At the DFT-r2SCAN level, Si on the Hf site in orthorhombic HfO2 [Pca21, no. 29] (M_tot = 1 μ_B at q = +1, M_tot = 0 μ_B at q = 0) shows a total mass-weighted distortion ΔQ (+1/0) of 3.84 amu^½ Å and a largest single-atom relaxation between charge states +1 and 0 of 0.29 angstrom.